First-principles data

PtPd₂In (space group P4/mmm) by TM => electronic DOS in a window of about ±0.4 eV centered on the Fermi energy 0.765 states/eV per atom
Rh6SnSb (space group Fm-3m), In substituting for Sn, 1 in 4 by r²SCAN => electronic DOS in a window of about ±0.4 eV centered on the Fermi energy 0.917 states/eV per atom
ramsdellite TiO2 (space group Pnma), Sb substituting for Ti, 6.25% Sb by GGA-PBEsol => computed widest DOS gap near the Fermi level EF 2.404 eV, computed energy of the lowest unoccupied state relative to the highest occupied state 0.015 eV; vs measured: undoped TiO2 (anatase, I41/amd): band gap = 3.2 eV (bulk)
YMn₂Ga₄(101) slab (space group I4/mmm), 12.1 Å slab by r²SCAN => specific surface energy 0.96 J m-2
Fe₃Ni(0001) slab (space group R3̄m), 6.5 Å slab by r2SCAN+rVV10 => electronic DOS in a window of about ±0.2 eV centered on the Fermi energy 0.600 states/eV per atom, near-EF spin polarization -61.42 %, highest spin moment of any atom 3.136 μB
Y₂RhSn(010) slab (space group P2₁/m), 7.7 Å slab by r2SCAN+SOC => electronic DOS in a window of about ±0.2 eV centered on the Fermi energy 0.661 states/eV per atom
Pb3TeO4I2 (space group Amm2), (010) surface, 11.4 Å film by SevenNet-0 (machine-learned potential) => specific surface energy 0.26 J m-2
TiPt₄(001) slab (space group Imma), 14.0 Å slab by vdW-DF-cx (remark: doubtful: it includes the strain energy of another functional's geometry) => specific surface energy 2.42 J m-2
VPO5 (space group P4/nmm), sheet, 1 layer by optB86b-vdW => CBM depth below vacuum 6.15 eV
CsK2Br3 (space group Immm), neutral Br vacancy (site 2 of 2), 30-atom cell by DFT-LDA (remark: doubtful: the moment doesn't fit the electron count, so bands are partly filled on this k-mesh) => net μ_spin per cell 0.750 μB, highest spin moment of any atom 0.019 μB
V2AlC MAX phase (space group P63/mmc), Ta substituting for V, 1 in 16 by r2SCAN+SOC (remark: doubtful: it includes the strain energy of another functional's geometry) => substitution energy 0.25 eV
MgV₂HfO₆ (space group R3), Ta_Hf defect, 1 out of 4 by r2SCAN+D3(BJ) => net μ_spin per cell 17 μB, highest spin moment of any atom 1.789 μB